| compound | space group | system | theory | largest on-site spin moment [μ_B] |
|---|---|---|---|---|
| VMoSSe3 | P3m1 | - | LAK | 1.102 |
| VMg$_{3}$O$_{4}$ | P2/c, No. 13 | - | PBEsol+U | 2.638 |
| MnRb$_{2}$Cl$_{4}$Br$_{2}$ | I4/mmm, No. 139 | cell parameters taken from K$_{2}$MnCl$_{4}$Br$_{2}$ | RS-DDH | 3.304 |
| InGeCrF$_{6}$ | P3, No. 143 | uniaxial strain ∥ [11$\bar{2}$0]: +0.75% | LDA | 2.698 |